Formula	Space group	Case	Method	Remark	Result
As4 S1 Sc4 Zn1	R3m	-	PBEsol	-	harmonic average of the effective mass of holes over crystal directions 2.021 m0
Co2 Ge1 Pt2 Si3	Pm	shear strain of +1.8% between the [001] and [010] directions	optB88-vdW	-	D(E) averaged from about 0.2 eV below to about 0.2 eV above EF 0.244 states/eV per atom; ΔE vs. the undeformed cell 1.423 meV per atom; τ 1.790 GPa
CuCo5	Cmmm	-	PBEsol	-	bulk elastic modulus 226 GPa
Ir3 Mn4 Pt1 Rh4 Si4	P-43m	-	MACE-MPA-0 (machine-learned potential)	-	cell volume per atom 13.6 A^3/atom
In12 Mn1	Im-3	2 GPa	LDA (VWN)	-	D(E) averaged from about 0.4 eV below to about 0.4 eV above EF 0.525 states/eV per atom; DOS spin polarization near EF -19.38 %; maximum local spin moment 3.536 μB
Cu1 Pd1 Sc3	P2/m	-	r2SCAN	-	density 5.030 g/cc; average nearest-neighbor distance 2.766 Å; unit-cell edge length a 5.608 Å; unit-cell parameter b 4.542 Å; unit-cell edge length c 7.901 Å; lattice angle β of the conventional cell 90.01 °
Mg1 N2 V1	R-3m	ferromagnetic (10-11) planes stacked antiferromagnetically	r2SCAN	-	net spin moment 0.00 Bohr magnetons per atom
As1 Mg2 Na2 P1	P-4m2	-	r2SCAN	-	E_f -0.69 eV per atom
SnS2	-	sheet	rev-vdW-DF2	-	E_vac − E_VBM 7.19 eV
Al4 In2 P5 Sb1	P3m1	(10-10) plane strained biaxially by +1.5%, remaining dimensions unchanged	N12-SX	-	calculated electronic band gap 1.02 eV
Mn4 Nb5 Ru1	P4/mmm	+3% equibiaxial strain in (001)	r2SCAN	doubtful: the average over energy may be far from the value at the Fermi level itself, and can even change the other way	D(E) averaged from about 0.2 eV below to about 0.2 eV above EF 0.441 states/eV per atom
Sc2Cr2CSi2	C2/m	at 8 GPa	LDA	-	D(E) averaged from about 0.2 eV below to about 0.2 eV above EF 0.380 states/eV per atom
Al3 As4 In3 P2	P3m1	-	SevenNet-l3i5 (machine-learned potential)	-	E_f -0.36 eV per atom
PbTeWO6	P3	-	r2SCAN	-	cell volume per atom 15.2 A^3/atom
Cs2CaZn2S4	C2/m	-	PET-OMAD-S (machine-learned potential)	-	Hill shear modulus 9.76 GPa; aggregate Young's modulus Y (VRH) 26.25 GPa; Poisson's ratio (Voigt–Reuss–Hill average) 0.345; aggregate compressional wave velocity VP 3.179 km s⁻¹; aggregate shear-wave velocity VS 1.547 km s⁻¹; Debye temperature ΘD from the average sound velocity 175.7 K
PbAgTeF	P4/nmm	-	SevenNet-l3i5 (machine-learned potential)	-	cell volume per atom 23.6 A^3/atom
Sr2GeO2Te2	C2/m	-	HSE06	-	calculated electronic band gap 1.35 eV
In5 Ni1 Y3	P-62m	-	PBEsol	-	E_f -0.55 eV per atom
Co3 Cu2	Fmmm	5 GPa	SevenNet-0 (machine-learned potential)	-	cell volume per atom 11.0 A^3/atom
Br6 Cd1 Pb2	P-31m	-1.5% uniaxial deformation along [11-20]	HSE06	-	calculated electronic band gap 3.64 eV
Hf4SnS7Se3	P3m1	-	LDA	doubtful: it includes the strain energy of another functional's geometry	E_f -1.36 eV per atom
CoB2O4	C2/c	spins parallel	LDA	-	net spin moment 0.43 Bohr magnetons per atom
Cu4 Ge2 Pd5 Sb1	P3m1	-	PBEsol	-	E_f -0.24 eV per atom
C7H7BrO4	P-1	-	r2SCAN+D3(BJ)	doubtful	harmonic average of the effective mass of holes over crystal directions 4.253 m0